DFT results

crystal & symmetry & method & result \\
\hline
Ce2NBi & P4/nmm & DFT (r2SCAN) & average DOS within approximately ±0.2 eV of the Fermi level 1.294 states/eV per atom; spin polarization P close to the Fermi level 93.73 %; largest on-site spin moment 0.915 Bohr magnetons \\
AlHf$_{2}$Si$_{2}$ & C2/m & DFT (r2SCAN) & average DOS within approximately ±0.4 eV of the Fermi level 0.385 states/eV per atom \\